Relaxed structures from a DFT study of Nb on Si's site at the Si core of the basal 30° Shockley partial in SiC (P63mc)

They can include metastable forms and reference structures, such as a clean host or a free molecule. Learned potentials proposed many of the starting structures, and made any amorphous part.

The defect in the dipole's cell (C448NbSi447, net moment 1 μB), relaxed in r2SCAN:
896
Lattice="19.1785 -20.1684 -0.681 18.2296 20.1684 0.7312 0 0 12.3107" pbc="T T T"
Si 11.866 0.265 0.046
Si 20.797 -2.197 0.131
C 15.389 -0.33 0.086
C 17.272 -17.957 0.192
Si 20.836 -17.331 0.196
C 20.888 -15.441 0.25
C 20.891 -5.349 0.243
Si 19.098 -4.727 0.229
C 19.036 -2.832 0.157
C 24.233 -2.823 0.179
Si 15.485 -2.219 0.193
C 15.553 -15.435 0.284
Si 19.113 -14.808 0.26
C 19.141 -12.913 0.291
C 24.502 -12.924 0.316
Si 15.584 -12.289 0.324
Si 20.925 -12.288 0.292
C 15.592 -10.404 0.324
C 20.931 -10.397 0.304
Si 17.368 -9.772 0.302
Si 22.712 -9.761 0.326
C 17.36 -7.879 0.285
C 22.703 -7.86 0.32
Si 15.58 -7.261 0.298
Si 20.915 -7.242 0.285
C 15.559 -5.376 0.271
Si 13.778 -4.756 0.311
Si 24.433 -4.693 0.28
C 13.737 -2.863 0.275
Si 10.248 -2.318 0.337
Nb 26.225 -2.224 0.276
C 13.805 -12.905 0.362
C 10.257 -10.392 0.425
C 26.288 -10.401 0.388
Si 12.036 -9.776 0.374
C 12.032 -7.893 0.355
Si 10.253 -7.286 0.416
Si 26.285 -7.193 0.402
C 10.248 -5.414 0.421
C 26.285 -5.244 0.376
Si 28.07 -9.765 0.455
C 28.067 -7.848 0.484
Si 8.479 -4.785 0.495
C 8.486 -2.906 0.535
C 31.687 -5.355 0.604
Si 29.91 -4.706 0.557
C 29.968 -2.807 0.624
Si 8.666 0.248 0.592
C 3.223 -2.845 0.667
Si 5 -2.221 0.651
Si 31.775 -2.195 0.701
C 5.074 -0.327 0.749
C 31.888 -0.299 0.84
Si 3.327 0.313 0.778
Si 35.426 0.321 0.84
Si 30.148 0.341 0.912
C 3.426 2.204 0.875
Si 7.05 2.788 0.939
C 8.847 2.115 0.99
C 30.203 2.239 1.023
Si 33.741 2.845 0.961
C 7.09 4.686 0.997
Si 5.303 5.34 0.966
Si 7.112 7.862 1.043
Si 28.479 2.967 1.135
Si 10.697 5.297 1.123
Si 32.017 5.373 1.067
C 10.69 7.212 1.126
C 28.49 4.823 1.158
Si 26.709 5.418 1.233
C 26.708 7.296 1.227
Si 12.474 7.851 1.207
Si 28.487 7.903 1.169
C 12.468 9.75 1.218
Si 24.927 10.399 1.225
C 24.93 12.28 1.222
C 24.988 2.26 1.307
C 12.496 4.684 1.259
C 23.178 4.756 1.316
Si 16.075 5.35 1.327
Si 21.401 5.375 1.338
C 16.052 7.246 1.284
C 21.383 7.266 1.307
Si 17.828 7.876 1.304
Si 23.154 7.897 1.281
C 17.82 9.765 1.293
C 23.15 9.776 1.264
Si 14.252 10.387 1.264
Si 19.598 10.399 1.292
C 14.261 12.288 1.285
C 19.607 12.292 1.3
Si 12.481 12.919 1.254
Si 17.832 12.914 1.31
Si 23.16 12.908 1.269
C 17.859 14.804 1.342
C 23.176 14.791 1.301
Si 16.089 15.437 1.343
Si 21.413 15.431 1.338
Si 25.061 0.358 1.411
C 14.337 2.19 1.421
C 19.701 2.218 1.423
Si 12.522 2.786 1.354
Si 17.913 2.838 1.424
Si 23.216 2.869 1.365
C 17.863 4.727 1.356
C 16.142 17.333 1.405
Si 17.929 17.964 1.42
C 23.326 -0.288 1.52
Si 19.798 0.323 1.532
C 18.007 19.859 1.497
C 18.051 -0.32 1.573
Si 14.448 0.299 1.599
C 19.933 -17.958 1.721
Si 18.168 -17.328 1.74
C 16.385 -2.846 1.732
C 21.681 -2.82 1.714
Si 18.139 -2.209 1.687
Si 23.438 -2.173 1.704
C 12.659 -0.351 1.694
C 18.216 -15.439 1.793
Si 16.447 -14.805 1.823
Si 21.793 -14.814 1.798
C 21.819 -12.914 1.829
Si 18.251 -12.289 1.834
C 18.259 -10.401 1.84
Si 20.037 -9.767 1.839
C 14.693 -7.881 1.846
C 20.028 -7.871 1.826
Si 18.245 -7.252 1.817
C 18.221 -5.364 1.781
C 23.571 -5.338 1.827
Si 16.436 -4.739 1.792
Si 21.768 -4.714 1.782
Si 12.824 -2.234 1.807
C 16.471 -12.913 1.854
Si 12.923 -12.276 1.911
Si 23.606 -12.292 1.852
C 12.927 -10.399 1.905
C 23.61 -10.394 1.871
Si 14.701 -9.772 1.866
Si 25.394 -9.757 1.916
C 25.388 -7.841 1.926
Si 12.912 -7.267 1.882
Si 23.592 -7.231 1.866
C 12.892 -5.38 1.866
Si 11.112 -4.759 1.943
Si 9.364 -9.776 1.972
C 9.362 -7.9 1.96
Si 7.59 -7.277 2.021
Si 28.982 -7.24 2.044
C 7.598 -5.401 2.044
Si 27.24 -4.691 1.967
C 11.064 -2.832 1.95
C 27.361 -2.827 1.995
C 29.011 -5.349 2.068
Si 5.84 -4.75 2.105
Si 7.665 -2.259 2.117
Si 32.594 -4.726 2.168
C 5.877 -2.856 2.164
C 32.65 -2.828 2.24
Si 2.352 -2.208 2.217
Si 29.114 -2.181 2.202
C 7.826 -0.367 2.195
Si 34.444 -2.202 2.273
C 2.422 -0.313 2.295
Si 0.67 0.319 2.318
Si 6.026 0.288 2.278
Si 27.635 0.529 2.327
C 34.528 -0.307 2.369
Si 32.769 0.328 2.405
C 6.125 2.176 2.446
Si 4.344 2.821 2.431
C 29.281 -0.302 2.457
C 32.847 2.219 2.496
C 4.394 4.714 2.489
Si 9.779 2.728 2.62
Si 31.094 2.859 2.564
C 9.79 4.646 2.626
C 31.126 4.749 2.611
Si 8 5.31 2.561
C 8.008 7.223 2.587
C 27.618 2.354 2.695
Si 29.37 5.416 2.689
C 29.376 7.294 2.699
Si 9.793 7.85 2.655
C 9.789 9.756 2.683
Si 11.576 10.386 2.749
Si 25.851 2.914 2.813
C 25.828 4.789 2.791
Si 13.394 5.329 2.8
Si 24.054 5.396 2.838
C 13.375 7.23 2.762
C 18.72 7.256 2.849
C 24.043 7.281 2.817
Si 15.155 7.865 2.811
Si 20.493 7.885 2.844
Si 25.818 7.902 2.773
C 15.147 9.757 2.808
C 20.487 9.77 2.829
C 25.816 9.776 2.756
Si 16.928 10.393 2.83
Si 22.263 10.402 2.808
C 11.582 12.289 2.778
C 16.937 12.29 2.844
C 22.27 12.29 2.81
Si 15.159 12.913 2.834
Si 20.499 12.914 2.839
C 11.605 2.136 2.896
C 22.349 2.234 2.924
Si 15.236 2.824 2.949
Si 20.57 2.85 2.948
C 15.189 4.714 2.867
C 20.524 4.738 2.89
Si 18.743 5.362 2.888
C 15.188 14.805 2.867
C 20.521 14.801 2.871
Si 18.755 15.435 2.89
C 18.801 17.33 2.948
C 26.055 -0.272 2.96
Si 22.435 0.341 3.041
C 17.033 2.207 2.973
C 15.398 -0.334 3.131
C 20.688 -0.307 3.092
Si 17.143 0.312 3.087
C 19.03 -2.833 3.246
Si 20.788 -2.195 3.224
C 17.272 -17.956 3.27
Si 20.837 -17.332 3.272
C 20.888 -15.441 3.327
Si 19.114 -14.809 3.337
C 15.559 -5.376 3.346
C 20.888 -5.355 3.326
Si 19.096 -4.728 3.311
C 13.737 -2.867 3.332
C 24.456 -2.794 3.253
Si 15.485 -2.222 3.258
Si 26.268 -2.139 3.314
Si 11.788 0.255 3.294
C 15.554 -15.434 3.361
C 13.806 -12.905 3.439
C 19.141 -12.913 3.368
C 24.499 -12.922 3.393
Si 15.585 -12.289 3.4
Si 20.925 -12.289 3.37
C 15.592 -10.404 3.399
C 20.931 -10.398 3.381
Si 17.368 -9.772 3.379
Si 22.712 -9.764 3.404
C 12.033 -7.894 3.432
C 17.36 -7.879 3.361
C 22.703 -7.863 3.4
Si 15.581 -7.261 3.376
Si 20.914 -7.245 3.365
Si 13.779 -4.758 3.384
Si 24.482 -4.697 3.357
C 10.256 -10.391 3.503
C 26.288 -10.402 3.465
Si 12.036 -9.775 3.45
Si 28.073 -9.771 3.534
Si 10.252 -7.288 3.484
Si 26.286 -7.223 3.483
C 10.247 -5.417 3.491
C 26.284 -5.324 3.46
C 28.071 -7.862 3.562
Si 8.476 -4.791 3.584
Si 29.917 -4.709 3.644
C 8.473 -2.917 3.646
Si 10.226 -2.317 3.597
C 31.69 -5.358 3.685
C 3.224 -2.844 3.739
C 29.989 -2.814 3.735
Si 5.002 -2.221 3.72
Si 31.778 -2.191 3.795
C 5.084 -0.326 3.793
Si 3.331 0.313 3.835
Si 8.592 0.263 3.841
C 31.869 -0.294 3.938
Si 35.428 0.321 3.918
C 3.429 2.203 3.949
Si 30.108 0.35 4.006
Si 7.036 2.804 4.024
Si 33.741 2.846 4.038
Si 5.299 5.344 4.044
C 8.811 2.139 4.086
C 30.207 2.238 4.107
C 7.082 4.696 4.077
Si 32.019 5.373 4.144
Si 7.111 7.861 4.12
C 10.216 -0.507 4.159
Si 28.473 2.921 4.219
C 28.485 4.798 4.238
Si 10.698 5.297 4.197
C 10.69 7.212 4.202
Si 28.487 7.905 4.246
C 12.501 4.688 4.33
Si 26.712 5.413 4.311
C 26.71 7.293 4.304
Si 12.474 7.85 4.286
C 12.468 9.75 4.298
C 23.151 9.776 4.341
Si 14.253 10.387 4.342
Si 24.927 10.399 4.302
C 24.93 12.281 4.298
Si 12.482 12.917 4.332
Si 23.161 12.909 4.344
C 24.997 2.255 4.376
Si 12.534 2.796 4.425
Si 23.222 2.865 4.438
C 17.861 4.726 4.434
C 23.182 4.753 4.393
Si 16.074 5.348 4.405
Si 21.403 5.373 4.415
C 16.051 7.245 4.362
C 21.384 7.265 4.384
Si 17.828 7.876 4.382
Si 23.154 7.896 4.358
C 17.82 9.764 4.37
Si 19.598 10.399 4.369
C 14.261 12.287 4.364
C 19.607 12.292 4.378
Si 17.832 12.914 4.388
C 17.86 14.803 4.42
C 23.177 14.792 4.373
Si 16.09 15.437 4.421
Si 21.414 15.431 4.413
Si 25.11 0.361 4.477
C 14.353 2.192 4.493
C 19.697 2.218 4.503
Si 17.91 2.837 4.503
C 16.143 17.332 4.484
Si 17.93 17.964 4.498
C 23.358 -0.291 4.576
Si 19.787 0.323 4.611
C 18.008 19.859 4.577
C 12.843 -0.367 4.75
C 18.032 -0.318 4.654
Si 14.532 0.298 4.661
C 19.936 -17.959 4.799
Si 18.169 -17.329 4.817
C 16.372 -2.842 4.813
C 21.729 -2.819 4.769
Si 18.129 -2.207 4.767
Si 23.505 -2.176 4.756
C 18.216 -15.439 4.871
Si 16.447 -14.805 4.901
Si 21.789 -14.811 4.877
C 16.47 -12.912 4.931
C 21.817 -12.913 4.907
Si 18.251 -12.29 4.912
Si 23.605 -12.294 4.931
C 18.258 -10.402 4.918
Si 14.706 -9.778 4.944
Si 20.037 -9.768 4.917
C 14.704 -7.894 4.924
C 20.026 -7.872 4.904
Si 18.242 -7.253 4.895
Si 23.597 -7.232 4.941
C 12.925 -5.419 4.944
C 18.216 -5.365 4.86
C 23.581 -5.336 4.896
Si 16.43 -4.738 4.872
Si 21.78 -4.716 4.853
C 27.207 -2.74 4.932
Si 12.869 -2.261 4.88
Si 12.924 -12.275 4.988
C 12.928 -10.398 4.982
C 23.609 -10.397 4.95
Si 25.393 -9.763 4.997
C 9.365 -7.891 5.039
C 25.386 -7.855 5.008
Si 12.929 -7.287 4.96
Si 11.152 -4.838 5.017
Si 27.194 -4.666 5
C 11.164 -3.009 5.019
Si 9.366 -9.771 5.051
Si 7.589 -7.278 5.1
Si 28.97 -7.229 5.12
C 7.591 -5.406 5.125
C 28.981 -5.326 5.142
Si 5.83 -4.756 5.183
Si 32.596 -4.726 5.246
C 5.844 -2.87 5.243
Si 7.602 -2.251 5.199
Si 29.039 -2.154 5.24
C 32.66 -2.83 5.32
Si 2.36 -2.208 5.295
C 7.614 -0.357 5.296
Si 34.449 -2.202 5.352
C 2.441 -0.313 5.371
C 34.534 -0.306 5.444
Si 0.679 0.318 5.395
Si 5.929 0.304 5.369
C 29.169 -0.266 5.518
Si 32.78 0.331 5.475
C 6.101 2.19 5.526
Si 4.334 2.833 5.511
C 32.851 2.221 5.573
Si 31.097 2.862 5.638
C 4.388 4.722 5.567
Si 8.002 5.311 5.638
Si 9.798 2.741 5.688
C 9.796 4.654 5.703
C 31.127 4.75 5.688
C 8.008 7.223 5.665
Si 9.793 7.848 5.733
C 27.591 2.37 5.77
Si 29.371 5.418 5.757
C 13.374 7.228 5.841
C 29.377 7.295 5.773
Si 25.818 7.904 5.849
C 9.789 9.753 5.762
C 25.817 9.779 5.833
Si 11.572 10.39 5.827
C 10.242 -0.516 5.899
Si 25.836 2.926 5.886
C 15.187 4.713 5.947
C 25.821 4.796 5.868
Si 13.391 5.325 5.881
Si 24.051 5.4 5.916
C 18.721 7.255 5.926
C 24.042 7.284 5.894
Si 15.154 7.864 5.89
Si 20.494 7.885 5.921
C 15.146 9.757 5.887
C 20.488 9.77 5.906
Si 16.928 10.393 5.907
Si 22.264 10.403 5.885
C 11.575 12.297 5.855
C 16.937 12.289 5.922
C 22.271 12.292 5.888
Si 15.16 12.913 5.912
Si 20.499 12.915 5.917
C 15.19 14.804 5.946
C 20.523 14.802 5.949
C 25.948 -0.286 6.029
C 11.635 2.155 5.955
C 22.355 2.23 5.997
Si 15.231 2.824 6.029
Si 20.574 2.849 6.024
C 20.526 4.737 5.966
Si 18.744 5.361 5.965
Si 18.756 15.436 5.968
C 18.806 17.331 6.026
Si 22.451 0.336 6.103
Si 27.592 0.551 6.133
C 17.029 2.208 6.054
C 15.387 -0.329 6.241
C 20.7 -0.31 6.16
Si 11.866 0.265 6.201
Si 17.136 0.313 6.184
C 17.272 -17.956 6.348
C 19.045 -2.833 6.313
C 24.43 -2.8 6.34
Si 15.482 -2.218 6.348
Si 20.811 -2.198 6.286
Si 20.836 -17.332 6.352
C 15.553 -15.434 6.44
C 20.887 -15.441 6.405
Si 19.113 -14.808 6.415
C 19.141 -12.913 6.446
Si 20.925 -12.289 6.448
C 17.359 -7.88 6.44
Si 20.915 -7.244 6.441
C 15.557 -5.376 6.427
C 20.893 -5.353 6.398
Si 19.1 -4.728 6.384
Si 24.473 -4.697 6.437
C 13.734 -2.863 6.431
Si 26.209 -2.136 6.362
C 13.805 -12.904 6.517
C 24.501 -12.926 6.471
Si 15.584 -12.289 6.479
C 15.591 -10.404 6.48
C 20.931 -10.398 6.459
C 26.289 -10.405 6.545
Si 12.036 -9.775 6.529
Si 17.367 -9.773 6.458
Si 22.713 -9.762 6.481
C 12.032 -7.893 6.511
C 22.704 -7.861 6.476
Si 15.58 -7.262 6.454
C 26.281 -5.303 6.526
Si 13.777 -4.756 6.466
Si 10.247 -2.318 6.492
C 10.257 -10.391 6.58
Si 28.072 -9.769 6.611
C 28.068 -7.856 6.64
Si 10.253 -7.286 6.572
Si 26.285 -7.214 6.556
C 10.248 -5.414 6.576
Si 8.479 -4.785 6.651
Si 29.903 -4.699 6.71
C 8.485 -2.907 6.691
Si 8.666 0.248 6.747
C 31.681 -5.351 6.76
C 3.223 -2.844 6.823
C 29.951 -2.803 6.776
Si 5 -2.221 6.806
Si 31.767 -2.193 6.855
C 5.075 -0.327 6.905
Si 3.327 0.313 6.934
C 31.885 -0.297 6.996
Si 35.427 0.322 6.995
C 3.426 2.204 7.03
Si 30.146 0.343 7.067
C 8.847 2.115 7.145
Si 7.05 2.788 7.094
Si 33.742 2.846 7.116
Si 5.303 5.339 7.121
C 30.203 2.241 7.178
C 7.09 4.686 7.153
Si 32.018 5.374 7.222
Si 7.112 7.86 7.199
Si 28.48 2.971 7.29
C 28.49 4.827 7.312
Si 10.697 5.297 7.279
C 10.69 7.212 7.282
Si 28.488 7.904 7.323
C 12.496 4.684 7.414
Si 26.71 5.422 7.386
C 16.052 7.246 7.439
C 26.709 7.299 7.381
Si 12.473 7.852 7.363
Si 23.154 7.897 7.436
C 12.467 9.753 7.375
C 17.82 9.765 7.448
C 23.15 9.777 7.419
Si 14.251 10.389 7.419
Si 19.599 10.399 7.447
Si 24.927 10.399 7.38
C 14.258 12.29 7.441
C 24.93 12.28 7.377
Si 12.477 12.922 7.409
Si 23.161 12.908 7.424
C 24.994 2.256 7.456
Si 12.521 2.786 7.509
Si 23.218 2.867 7.516
C 17.862 4.727 7.511
C 23.18 4.755 7.47
Si 16.075 5.35 7.482
Si 21.402 5.374 7.493
C 21.383 7.266 7.462
Si 17.828 7.876 7.459
C 19.607 12.292 7.455
Si 17.833 12.914 7.465
C 17.86 14.804 7.497
C 23.177 14.791 7.456
Si 16.091 15.437 7.499
Si 21.414 15.431 7.493
Si 25.066 0.357 7.57
C 14.337 2.19 7.577
C 19.699 2.218 7.576
Si 17.912 2.839 7.578
C 16.147 17.333 7.561
Si 17.932 17.964 7.576
C 18.049 -0.32 7.725
C 23.334 -0.294 7.67
Si 19.795 0.323 7.682
C 18.008 19.86 7.653
C 21.721 -2.821 7.848
Si 18.138 -2.209 7.837
Si 23.493 -2.178 7.839
C 12.658 -0.351 7.849
Si 14.447 0.299 7.755
C 19.933 -17.958 7.877
Si 18.168 -17.328 7.895
C 18.216 -15.439 7.949
C 18.22 -5.365 7.934
Si 16.436 -4.739 7.947
Si 21.777 -4.717 7.931
C 16.384 -2.846 7.885
Si 16.447 -14.805 7.978
Si 21.792 -14.814 7.954
C 16.471 -12.913 8.009
C 21.818 -12.915 7.985
Si 18.251 -12.29 7.99
Si 23.606 -12.293 8.008
C 18.259 -10.402 7.995
C 23.609 -10.396 8.027
Si 14.701 -9.772 8.021
Si 20.037 -9.768 7.995
C 14.693 -7.882 8.002
C 20.027 -7.872 7.981
Si 12.912 -7.267 8.038
Si 18.244 -7.253 7.972
Si 23.595 -7.229 8.019
C 12.891 -5.38 8.022
C 23.578 -5.333 7.977
C 27.207 -2.717 7.969
Si 12.823 -2.234 7.962
Si 12.923 -12.276 8.067
C 12.927 -10.398 8.06
Si 9.365 -9.775 8.128
Si 25.393 -9.76 8.073
C 9.363 -7.899 8.116
C 25.386 -7.849 8.082
Si 11.112 -4.759 8.098
Si 27.192 -4.652 8.067
C 11.063 -2.832 8.106
Si 7.59 -7.277 8.176
Si 28.968 -7.223 8.196
C 7.599 -5.401 8.2
C 28.979 -5.315 8.217
Si 5.84 -4.75 8.261
Si 32.592 -4.723 8.321
C 5.877 -2.856 8.319
Si 7.665 -2.259 8.273
Si 29.06 -2.159 8.312
C 32.652 -2.826 8.387
Si 2.353 -2.208 8.373
Si 34.446 -2.201 8.425
C 7.826 -0.367 8.351
Si 6.026 0.288 8.433
C 2.423 -0.313 8.45
C 34.528 -0.305 8.523
Si 0.671 0.32 8.473
Si 27.633 0.553 8.493
C 29.273 -0.291 8.613
Si 32.769 0.33 8.559
C 6.125 2.176 8.601
Si 4.344 2.821 8.586
C 4.394 4.714 8.644
C 32.848 2.22 8.65
Si 31.094 2.862 8.718
Si 8 5.31 8.716
C 8.008 7.223 8.743
Si 9.779 2.728 8.775
C 9.79 4.646 8.782
C 31.126 4.75 8.766
Si 29.37 5.418 8.844
Si 9.793 7.85 8.811
C 9.788 9.755 8.839
C 27.616 2.372 8.852
C 25.827 4.799 8.942
C 13.375 7.231 8.917
C 29.376 7.295 8.855
Si 25.818 7.903 8.928
C 25.816 9.777 8.911
Si 11.571 10.392 8.905
C 11.572 12.3 8.933
Si 25.847 2.929 8.962
C 15.189 4.714 9.022
C 20.523 4.739 9.044
Si 13.394 5.329 8.955
Si 18.742 5.362 9.042
Si 24.052 5.401 8.993
C 18.72 7.256 9.004
C 24.042 7.284 8.972
Si 15.155 7.866 8.967
Si 20.493 7.886 8.999
C 15.146 9.758 8.964
C 20.487 9.771 8.984
Si 16.928 10.394 8.985
Si 22.263 10.403 8.963
C 16.937 12.29 8.999
C 22.27 12.29 8.965
Si 15.158 12.914 8.989
Si 20.499 12.915 8.994
C 15.187 14.806 9.022
C 20.521 14.801 9.027
Si 18.755 15.436 9.046
C 26.043 -0.238 9.12
C 11.605 2.136 9.051
C 17.033 2.207 9.128
C 22.346 2.235 9.073
Si 15.236 2.824 9.104
Si 20.568 2.851 9.1
C 18.802 17.33 9.104
C 20.682 -0.308 9.237
Si 17.143 0.312 9.241
Si 22.426 0.341 9.186
C 15.398 -0.334 9.285
C 17.272 -17.956 9.425
Si 20.837 -17.332 9.428
C 19.031 -2.834 9.387
C 24.441 -2.783 9.419
Si 15.485 -2.222 9.412
Si 20.79 -2.196 9.357
Si 26.229 -2.102 9.418
C 15.553 -15.434 9.517
C 20.888 -15.441 9.483
Si 19.114 -14.809 9.493
C 19.141 -12.913 9.524
C 24.5 -12.922 9.549
Si 20.925 -12.289 9.525
C 20.931 -10.398 9.537
Si 17.368 -9.772 9.534
C 17.36 -7.879 9.516
Si 15.58 -7.262 9.531
Si 20.914 -7.244 9.518
C 15.559 -5.376 9.501
C 20.888 -5.354 9.474
Si 13.779 -4.758 9.539
Si 19.096 -4.728 9.461
Si 24.476 -4.688 9.514
C 13.737 -2.867 9.487
Si 11.789 0.255 9.45
C 13.806 -12.904 9.595
Si 15.585 -12.289 9.555
C 15.592 -10.404 9.554
C 26.288 -10.4 9.622
Si 12.036 -9.775 9.606
Si 22.712 -9.763 9.558
C 12.033 -7.893 9.588
C 22.702 -7.863 9.552
Si 10.253 -7.288 9.64
Si 26.285 -7.212 9.629
C 10.247 -5.417 9.647
C 26.279 -5.302 9.594
C 10.256 -10.39 9.658
Si 28.072 -9.767 9.688
C 28.068 -7.854 9.716
Si 8.476 -4.791 9.739
C 31.683 -5.353 9.836
Si 29.908 -4.699 9.789
C 8.473 -2.917 9.801
C 29.975 -2.804 9.849
Si 10.226 -2.317 9.753
C 3.224 -2.844 9.894
Si 5.002 -2.221 9.876
Si 31.774 -2.187 9.932
C 5.084 -0.326 9.948
Si 3.331 0.313 9.991
Si 8.592 0.263 9.997
C 31.868 -0.292 10.09
Si 35.428 0.322 10.073
C 3.429 2.203 10.105
Si 30.109 0.356 10.158
C 8.811 2.139 10.241
Si 7.036 2.804 10.179
Si 33.741 2.846 10.194
C 7.082 4.696 10.232
Si 5.3 5.345 10.2
C 10.216 -0.507 10.315
C 30.206 2.242 10.26
Si 32.018 5.374 10.299
Si 7.111 7.862 10.277
Si 28.474 2.928 10.376
C 28.485 4.803 10.394
Si 10.699 5.298 10.353
C 10.69 7.213 10.358
Si 12.474 7.852 10.44
Si 28.487 7.906 10.402
C 24.982 2.29 10.516
C 12.501 4.688 10.485
C 23.175 4.763 10.547
Si 26.711 5.415 10.467
C 16.051 7.245 10.517
C 21.382 7.268 10.54
C 26.709 7.295 10.46
Si 17.827 7.876 10.537
Si 23.153 7.898 10.513
C 12.467 9.753 10.452
C 17.82 9.765 10.525
C 23.15 9.777 10.496
Si 14.251 10.389 10.497
Si 19.598 10.399 10.525
Si 24.927 10.4 10.457
C 14.258 12.289 10.518
C 19.607 12.292 10.533
C 24.931 12.281 10.454
Si 12.478 12.921 10.486
Si 17.832 12.914 10.543
Si 23.161 12.909 10.5
C 23.177 14.792 10.529
Si 25.077 0.409 10.601
C 14.354 2.191 10.649
Si 12.535 2.796 10.58
Si 23.212 2.879 10.588
C 17.861 4.726 10.589
Si 16.074 5.348 10.56
Si 21.399 5.378 10.57
C 17.859 14.804 10.575
Si 16.089 15.437 10.575
Si 21.414 15.431 10.569
C 16.143 17.333 10.637
C 23.336 -0.279 10.72
C 19.698 2.218 10.657
Si 17.91 2.836 10.658
Si 17.93 17.964 10.653
C 18.008 19.859 10.732
C 18.032 -0.319 10.807
Si 14.533 0.298 10.817
Si 19.787 0.322 10.763
C 21.692 -2.816 10.907
C 27.303 -2.758 10.946
Si 18.132 -2.208 10.916
Si 23.454 -2.164 10.895
C 12.844 -0.367 10.905
C 19.935 -17.959 10.954
Si 18.169 -17.329 10.973
C 18.216 -15.439 11.027
Si 21.79 -14.81 11.032
Si 18.243 -7.252 11.05
C 18.217 -5.363 11.013
C 23.574 -5.339 11.044
Si 16.431 -4.737 11.026
Si 21.772 -4.712 11.003
C 16.374 -2.842 10.965
Si 12.87 -2.261 11.036
Si 16.446 -14.806 11.056
C 16.47 -12.912 11.087
C 21.818 -12.912 11.063
Si 12.924 -12.276 11.144
Si 18.251 -12.289 11.068
Si 23.606 -12.291 11.086
C 12.928 -10.398 11.138
C 18.258 -10.401 11.073
C 23.611 -10.393 11.105
Si 14.706 -9.778 11.099
Si 20.037 -9.767 11.072
C 14.704 -7.894 11.079
C 20.027 -7.871 11.059
Si 12.929 -7.287 11.115
Si 23.594 -7.231 11.093
C 12.925 -5.419 11.099
Si 27.21 -4.662 11.12
Si 9.366 -9.772 11.206
Si 25.395 -9.755 11.153
C 9.365 -7.892 11.194
C 25.389 -7.837 11.162
Si 11.152 -4.838 11.172
C 11.164 -3.009 11.175
Si 7.589 -7.278 11.255
Si 28.972 -7.227 11.274
C 7.591 -5.406 11.28
C 28.988 -5.325 11.294
Si 5.83 -4.756 11.339
Si 32.594 -4.726 11.398
C 5.844 -2.87 11.399
Si 7.602 -2.251 11.354
Si 29.085 -2.14 11.383
C 32.653 -2.829 11.465
Si 2.359 -2.208 11.45
Si 34.446 -2.202 11.503
C 7.614 -0.357 11.451
C 2.441 -0.313 11.526
Si 5.929 0.304 11.525
C 34.534 -0.306 11.598
Si 0.679 0.318 11.55
Si 32.78 0.331 11.629
C 29.173 -0.258 11.67
C 6.101 2.19 11.681
C 32.85 2.221 11.728
Si 4.334 2.833 11.666
C 4.388 4.722 11.722
Si 9.798 2.741 11.843
Si 31.097 2.862 11.793
C 31.127 4.75 11.844
Si 8.002 5.312 11.793
C 8.008 7.224 11.821
C 27.591 2.373 11.925
C 9.796 4.654 11.859
Si 29.371 5.418 11.914
C 29.377 7.295 11.929
Si 9.793 7.85 11.889
C 9.788 9.757 11.917
Si 25.831 2.925 12.04
C 25.819 4.797 12.024
Si 13.392 5.325 12.036
C 13.374 7.228 11.995
C 24.041 7.285 12.05
Si 15.154 7.864 12.044
Si 25.818 7.904 12.005
C 15.146 9.757 12.041
C 25.817 9.779 11.989
Si 11.573 10.391 11.982
Si 22.264 10.403 12.041
C 11.575 12.297 12.011
C 22.271 12.292 12.043
C 10.243 -0.515 12.054
C 25.898 -0.196 12.123
C 11.636 2.155 12.111
C 15.187 4.713 12.103
C 20.525 4.738 12.122
Si 18.743 5.362 12.12
Si 24.049 5.402 12.071
C 18.72 7.256 12.082
Si 20.493 7.886 12.077
C 20.487 9.771 12.062
Si 16.928 10.393 12.062
C 16.937 12.29 12.077
Si 15.159 12.913 12.066
Si 20.499 12.915 12.072
C 15.188 14.805 12.099
C 20.523 14.802 12.104
Si 18.756 15.436 12.123
C 17.031 2.207 12.21
C 22.354 2.236 12.153
Si 15.232 2.823 12.185
Si 20.573 2.85 12.179
C 18.804 17.331 12.182
C 20.695 -0.308 12.316
Si 17.139 0.312 12.34
Si 22.443 0.342 12.257
Si 27.577 0.548 12.283
